Computed values

Q: What does r²SCAN give for W on the Al site at the CSL interface between Al-terminated θ-CuAl₂(001) and O-terminated α-quartz SiO₂(0001) (one impurity atom per 1.08 nm², near-coincidence match of 3:5 surface cells, in-plane rotation 15°, misfit accommodated by straining SiO₂ 3.5% and -0.4%) (remark: not checked against measurements; an idealized interface, with no sites tried inside the SiO2; the partner has distorted; the conductor would break within itself first; the fracture surfaces are metastable; the bare oxygen-rich face may have a lower form)?
A: The surface segregation energy of a substitutional solute from bulk CuAl₂ onto the CuAl₂ fracture surface (< 0 when bound) is -0.03 eV.